Calculated properties

[r²SCAN] TiN (Fm-3m, No. 225), ordered alloy with Mo substituting for 1 of 8 Ti atoms, neutral Ti7MoN8 cell of symmetry Fm-3m, in tension along [100], other stresses relaxed: true tensile stress (at 15% tensile strain) = 34.0 GPa, true tensile stress (at 17.5% tensile strain) = 33.2 GPa
[GGA-PBEsol] ZnSe (F-43m, No. 216), tensile axis ∥ [110], all other σ_ij = 0: true tensile stress (at 1% tensile strain) = 0.78 GPa, true tensile stress (at 2.5% tensile strain) = 1.89 GPa, true tensile stress (at 5% tensile strain) = 3.57 GPa, true tensile stress (at 7.5% tensile strain) = 5.06 GPa, true tensile stress (at 10% tensile strain) = 6.35 GPa, true tensile stress (at 12.5% tensile strain) = 7.42 GPa
[RPBE] HfO2 (Pca2_1, No. 29), polar orthorhombic structure with a > c > b, pulled along [100], all other stress components relaxed to zero (remark: past the peak, where the crystal may have given way): true tensile stress (at 2.5% tensile strain) = 2.58 GPa
[GGA-PBEsol] NbC (Fm-3m), in tension along [100], other stresses relaxed (remark: past the first instability in r2SCAN): true tensile stress (at 7.5% tensile strain) = 33.7 GPa, true tensile stress (at 10% tensile strain) = 38.9 GPa, true tensile stress (at 12.5% tensile strain) = 41.9 GPa, true tensile stress (at 15% tensile strain) = 43.1 GPa, true tensile stress (at 17.5% tensile strain) = 43.1 GPa, true tensile stress (at 20% tensile strain) = 42.2 GPa
[GGA-PBEsol] TiO2 (I4_1/amd, No. 141), anatase, [100] tension, other stress components zero: true tensile stress (at 1% tensile strain) = 2.31 GPa, true tensile stress (at 2.5% tensile strain) = 5.76 GPa
[RPBE] Al3Zr (I4/mmm, No. 139), D0₂₃ type, tensile loading in the [110] direction under uniaxial stress: true tensile stress (at 1% tensile strain) = 2.06 GPa, true tensile stress (at 2.5% tensile strain) = 4.81 GPa, true tensile stress (at 5% tensile strain) = 8.58 GPa, true tensile stress (at 7.5% tensile strain) = 11.4 GPa, true tensile stress (at 10% tensile strain) = 13.3 GPa, true tensile stress (at 12.5% tensile strain) = 14.6 GPa
[RPBE] Ge (Fd-3m, No. 227), ordered alloy with Zn substituting for 1 of 16 Ge atoms, neutral Ge15Zn supercell, space group F-43m, uniaxial tension along [111], all other stress components relaxed: true tensile stress (at 1% tensile strain) = 0.83 GPa, true tensile stress (at 2.5% tensile strain) = 2.21 GPa, true tensile stress (at 5% tensile strain) = 4.04 GPa, true tensile stress (at 7.5% tensile strain) = 6.06 GPa, true tensile stress (at 10% tensile strain) = 7.54 GPa, true tensile stress (at 12.5% tensile strain) = 8.92 GPa
[RPBE] AlN (F-43m, No. 216), tensile axis ∥ [111], all other σ_ij = 0: true tensile stress (at 1% tensile strain) = 3.96 GPa, true tensile stress (at 2.5% tensile strain) = 9.72 GPa, true tensile stress (at 5% tensile strain) = 18.6 GPa, true tensile stress (at 7.5% tensile strain) = 26.3 GPa, true tensile stress (at 10% tensile strain) = 32.2 GPa, true tensile stress (at 12.5% tensile strain) = 35.7 GPa
[r²SCAN] AlFe (Pm-3m, No. 221), tensile axis ∥ [110], all other σ_ij = 0 (remark: a lower, probably false magnetic state was set aside; run without spin, though a magnetic state lies lower at the highest stress; past the first instability in r2SCAN): true tensile stress (at 7.5% tensile strain) = 20.3 GPa, true tensile stress (at 10% tensile strain) = 25.7 GPa, true tensile stress (at 12.5% tensile strain) = 30.3 GPa, true tensile stress (at 15% tensile strain) = 34.1 GPa, true tensile stress (at 17.5% tensile strain) = 37.0 GPa, true tensile stress (at 20% tensile strain) = 39.2 GPa
[r²SCAN] Ni2Al3 (P-3m1), D513 structure, in tension along [10-10], other stresses relaxed: true tensile stress (at 15% tensile strain) = 19.9 GPa, true tensile stress (at 17.5% tensile strain) = 20.5 GPa, true tensile stress (at 20% tensile strain) = 20.4 GPa, true tensile stress (at 22.5% tensile strain) = 19.8 GPa
[RPBE] Rh (Fm-3m, No. 225), uniaxial deformation normal to the (110) planes, Poisson effect suppressed (remark: past the first instability in r2SCAN): true tensile stress (at 30% tensile strain) = 29.8 GPa, true tensile stress (at 33% tensile strain) = 30.0 GPa, true tensile stress (at 36% tensile strain) = 30.2 GPa, true tensile stress (at 39% tensile strain) = 30.3 GPa, true tensile stress (at 42% tensile strain) = 30.5 GPa, true tensile stress (at 45% tensile strain) = 30.5 GPa
[RPBE] Cu (Fm-3m, No. 225), ordered alloy with Ti substituting for 1 of 16 Cu atoms, neutral Cu15Ti cell with Im-3m symmetry, [110] tension, lateral contraction and shears free to relax: true tensile stress (at 1% tensile strain) = 1.04 GPa, true tensile stress (at 2.5% tensile strain) = 2.30 GPa, true tensile stress (at 5% tensile strain) = 3.55 GPa, true tensile stress (at 6.2% tensile strain) = 3.80 GPa, true tensile stress (at 6.9% tensile strain) = 3.83 GPa, true tensile stress (at 7.5% tensile strain) = 3.80 GPa
[RPBE] Mo (Im-3m, No. 229), ordered alloy with Mg substituting for 1 of 16 Mo atoms, neutral Mo15Mg supercell, space group Pm-3m, uniaxial tension along [100], transverse stresses relaxed: true tensile stress (at 15% tensile strain) = 22.6 GPa
[GGA-PBEsol] GaSb (F-43m, No. 216), pulled along [111] under a steady isostatic pressure of 8 GPa, otherwise free to deform, stress and strain zeroed after pressurization: true tensile stress (at 1% tensile strain) = 1.15 GPa, true tensile stress (at 2.5% tensile strain) = 2.89 GPa, true tensile stress (at 5% tensile strain) = 5.71 GPa, true tensile stress (at 7.5% tensile strain) = 8.40 GPa, true tensile stress (at 10% tensile strain) = 10.9 GPa, true tensile stress (at 12.5% tensile strain) = 12.9 GPa
[r²SCAN] AlCo (Pm-3m, No. 221), pulled along [100] under a steady isostatic pressure of 4 GPa, otherwise free to deform, stress and strain zeroed after pressurization (remark: run without spin, though a magnetic state lies lower at the highest stress): true tensile stress (at 1% tensile strain) = 2.81 GPa, true tensile stress (at 2.5% tensile strain) = 6.20 GPa, true tensile stress (at 5% tensile strain) = 10.7 GPa, true tensile stress (at 7.5% tensile strain) = 14.1 GPa, true tensile stress (at 10% tensile strain) = 16.9 GPa, true tensile stress (at 12.5% tensile strain) = 19.3 GPa
[r²SCAN] Ru (Fm-3m, No. 225), pulled along [100] under a steady isostatic pressure of 4 GPa, otherwise free to deform, stress and strain zeroed after pressurization (remark: past the first instability in r2SCAN): true tensile stress (at 22.5% tensile strain) = 51.8 GPa, true tensile stress (at 25% tensile strain) = 51.7 GPa, true tensile stress (at 27.5% tensile strain) = 51.4 GPa, true tensile stress (at 30% tensile strain) = 50.9 GPa, true tensile stress (at 32.5% tensile strain) = 49.2 GPa
[GGA-PBEsol] InP (F-43m, No. 216), ordered alloy with Si substituting for 1 of 8 In atoms, neutral In7SiP8 supercell, space group F-43m, uniaxial tension along [111], all other stress components relaxed: true tensile stress (at 15% tensile strain) = 11.1 GPa, true tensile stress (at 16.2% tensile strain) = 11.4 GPa, true tensile stress (at 17.5% tensile strain) = 11.3 GPa, true tensile stress (at 17.8% tensile strain) = 11.2 GPa, true tensile stress (at 18.1% tensile strain) = 11.1 GPa, true tensile stress (at 18.4% tensile strain) = 10.9 GPa
[RPBE] Al2MgO4 (Fd-3m, No. 227), spinel, [110] tension, all other stress components relaxed: true tensile stress (at 1% tensile strain) = 2.45 GPa, true tensile stress (at 2.5% tensile strain) = 5.88 GPa, true tensile stress (at 5% tensile strain) = 10.9 GPa, true tensile stress (at 7.5% tensile strain) = 15.2 GPa, true tensile stress (at 10% tensile strain) = 18.5 GPa, true tensile stress (at 12.5% tensile strain) = 20.6 GPa
[r2SCAN+rVV10] BN (P6_3/mmc, No. 194), layered hexagonal form, [2-1-10] tension, lateral stresses zero (remark: past the first instability in r2SCAN+rVV10): true tensile stress (at 40% tensile strain) = 116.0 GPa
[RPBE] ZrN (Fm-3m), in tension along [110], other stresses relaxed: true tensile stress (at 1% tensile strain) = 3.20 GPa, true tensile stress (at 2.5% tensile strain) = 7.78 GPa, true tensile stress (at 5% tensile strain) = 14.8 GPa, true tensile stress (at 7.5% tensile strain) = 20.9 GPa, true tensile stress (at 10% tensile strain) = 26.4 GPa, true tensile stress (at 12.5% tensile strain) = 30.7 GPa
[GGA-PBEsol] W (Im-3m, No. 229), ordered alloy with Ca substituting for 1 of 16 W atoms, neutral W15Ca supercell, space group Pm-3m, uniaxial tension along [100], transverse stresses relaxed: true tensile stress (at 1% tensile strain) = 3.55 GPa, true tensile stress (at 2.5% tensile strain) = 8.42 GPa, true tensile stress (at 5% tensile strain) = 15.5 GPa, true tensile stress (at 7.5% tensile strain) = 21.1 GPa, true tensile stress (at 10% tensile strain) = 24.5 GPa, true tensile stress (at 12.5% tensile strain) = 26.4 GPa
[GGA-PBEsol] Co (P63/mmc), in tension along [10-10], other stresses relaxed: true tensile stress (at 1% tensile strain) = 3.08 GPa, true tensile stress (at 2.5% tensile strain) = 7.40 GPa, true tensile stress (at 5% tensile strain) = 13.9 GPa, true tensile stress (at 7.5% tensile strain) = 19.3 GPa, true tensile stress (at 10% tensile strain) = 23.7 GPa
[RPBE] Ni (Fm-3m, No. 225), tensile axis ∥ [111], all other σ_ij = 0: true tensile stress (at 1% tensile strain) = 2.85 GPa, true tensile stress (at 2.5% tensile strain) = 6.89 GPa, true tensile stress (at 5% tensile strain) = 12.9 GPa, true tensile stress (at 7.5% tensile strain) = 17.8 GPa, true tensile stress (at 10% tensile strain) = 21.8 GPa, true tensile stress (at 12.5% tensile strain) = 24.9 GPa
[r²SCAN] Al3Ir (P6_3/mmc, No. 194), structure type Na3As, tensile axis ∥ [0001], other σ_ij = 0: true tensile stress (at 15% tensile strain) = 26.7 GPa, true tensile stress (at 17.5% tensile strain) = 25.8 GPa